## glassy Al0.6Hf0.2Si0.2O1.7
r2SCAN+rVV10 results
remark: a learned potential made the glass
density: 4.433 g/cm³
Young's modulus: 130.256 GPa
mean coordination of the cations: 4.814
mean bond length: 1.855 Å
formation energy: -3.251 eV/atom

## glassy silicon boron oxynitride (Si0.81B0.19O0.672N0.822)
r2SCAN+rVV10 results
remark: a learned potential made the glass
density: 2.628 g/cm³
Young's modulus: 158.388 GPa
mean coordination of the cations: 3.797
mean bond length: 1.657 Å
formation energy: -1.760 eV/atom

## melt-quenched amorphous Ni0.55Co0.34Ta0.11
r²SCAN results
remark: a learned potential made the glass; some cells are partly ordered
density: 10.4 g/cm³

## melt-quenched amorphous Ca0.54Ti0.21Zr0.18Ni0.07
r²SCAN results
remark: a learned potential made the glass; the alloy has partly unmixed
density: 2.77 g/cm³